First-principles data

Q: What does PET-OMat-S (machine-learned potential) give for Ba2PI (P-3m1)?
A: The bulk modulus K is 23 GPa.

Task: estimate the PBEsol result for Rb4SnGe3Sb2Bi2 (Cm).
Answer: polycrystalline shear modulus in the Voigt-Reuss-Hill approximation 14.17 GPa, VRH-averaged elastic modulus E 35.70 GPa, frequency of the highest optical mode at Γ in the computed cell 202.0 cm⁻¹, mixing energy relative to Rb2Sn2SbBi and Rb2Ge2SbBi in the P3m1 structure 8.820 meV per atom, ν (Hill average) 0.259 and longitudinal wave speed c_L in a polycrystal 2.886 km/s

Task: estimate the r²SCAN result for Sb3Ga2N4As (R3m) (on the lattice of In3Ga2N4As).
Answer: avg. NN distance r_NN 2.090 Å and d_avg (Sb site to first-shell neighbours) 2.185 Å

Q: What does optB88-vdW give for NaPd2H (Fd-3m)?
A: The formation energy per atom is -0.21 eV/atom.

Q: What does PET-OMAD-S (machine-learned potential) give for Ta4GeC2P (P-6m2)?
A: The bulk modulus K is 216 GPa.

Q: What does optB86b-vdW give for YRuAl2 (Cmcm) (on the lattice of YCoAl2)?
A: The DOS within ~0.2 eV of E_F is 0.677 states/eV per atom.

Task: estimate the r²SCAN result for In3GaP3As (Cm) (on the lattice of In3GaP3Sb).
Answer: calculated direct gap E_g,dir 0.441 eV

Task: estimate the r²SCAN+SOC result for MoIr5 (Cmmm) (at 16 GPa).
Answer: calculated VBM–CBM gap 0.00 eV

Q: What does PET-OMat-S (machine-learned potential) give for In4P2AsSb (P3m1)?
A: The polycrystalline shear modulus in the Voigt-Reuss-Hill approximation is 19.63 GPa, the VRH-averaged elastic modulus E is 51.70 GPa, the elastic constant C11 is 74.84 GPa, the elastic constant C12 is 33.53 GPa, the elastic constant C13 is 29.24 GPa and the elastic constant C33 is 90.14 GPa.

Q: What does LDA give for Cu5Ga (Cmmm) (+2% biaxial strain in the (001) plane, other dimensions held)?
A: The DOS within ~0.2 eV of E_F is 0.315 states/eV per atom.

Task: estimate the PET-MAD-S 1.6 (machine-learned potential) result for InAl3P2Sb2 (Cm).
Answer: bulk modulus K 61 GPa

Q: What does optB88-vdW give for AgIrS2 (R-3m)?
A: The lowest q = 0 optical phonon frequency ν_opt (minus sign if imaginary) is 58.51 cm⁻¹.